{"formula": "ScRu2CoGa4", "sg": "R-3m", "xc": "DFT-PBEsol", "remark": "without LO-TO splitting", "highest Γ-point phonon frequency [cm-1]": 296}
{"formula": "Au2Ca2AsSb", "sg": "P3m1", "xc": "SevenNet-0 (machine-learned potential)", "remark": "without LO-TO splitting", "highest Γ-point phonon frequency [cm-1]": 146}
{"formula": "AlPt8", "sg": "I4/mmm", "xc": "PET-OMat-S (machine-learned potential)", "remark": "without LO-TO splitting", "highest Γ-point phonon frequency [cm-1]": 220}
{"formula": "Sr2SiF8", "sg": "C2/m", "xc": "PET-MAD-S 1.6 (machine-learned potential)", "remark": "without LO-TO splitting", "highest Γ-point phonon frequency [cm-1]": 807}
{"formula": "Ta4NbGe3", "sg": "I4/mcm", "xc": "SevenNet-l3i5 (machine-learned potential)", "remark": "without LO-TO splitting", "highest Γ-point phonon frequency [cm-1]": 333}
{"formula": "V3SrO8", "sg": "C2/m", "xc": "SevenNet-l3i5 (machine-learned potential)", "remark": "without LO-TO splitting", "highest Γ-point phonon frequency [cm-1]": 930}
{"formula": "ZrY2Mg6", "sg": "P6/mmm", "xc": "WC", "remark": "without LO-TO splitting", "highest Γ-point phonon frequency [cm-1]": 302}
{"formula": "V2Ti2CN3", "sg": "R-3m", "xc": "DFT-PBEsol", "remark": "without LO-TO splitting", "highest Γ-point phonon frequency [cm-1]": 695}
{"formula": "AlNi4", "sg": "I4/m", "xc": "EAM (force field)", "remark": "without LO-TO splitting", "highest Γ-point phonon frequency [cm-1]": 346}
{"formula": "TlCaSCl", "sg": "R3m", "xc": "r2SCAN+rVV10", "remark": "without LO-TO splitting", "highest Γ-point phonon frequency [cm-1]": 265}
{"formula": "Co3Ti2Ge", "sg": "P63/mmc", "xc": "SevenNet-0 (machine-learned potential)", "remark": "without LO-TO splitting", "highest Γ-point phonon frequency [cm-1]": 358}
{"formula": "Zn5CuHf6", "sg": "Immm", "xc": "DFT-PBEsol", "remark": "without LO-TO splitting", "highest Γ-point phonon frequency [cm-1]": 206}
{"formula": "Cu8Ni", "sg": "I4/mmm", "xc": "DFT-PBEsol", "remark": "without LO-TO splitting", "highest Γ-point phonon frequency [cm-1]": 242}
{"formula": "MoW3Ta3", "sg": "R3m", "xc": "EAM (force field)", "remark": "without LO-TO splitting", "highest Γ-point phonon frequency [cm-1]": 208}
{"formula": "Au2LaCa2", "sg": "P4/mbm", "xc": "PET-OMat-S (machine-learned potential)", "remark": "without LO-TO splitting", "highest Γ-point phonon frequency [cm-1]": 174}
{"formula": "TiVMoCo", "sg": "P4mm", "xc": "MACE-MPA-0 (machine-learned potential)", "remark": "without LO-TO splitting", "highest Γ-point phonon frequency [cm-1]": 290}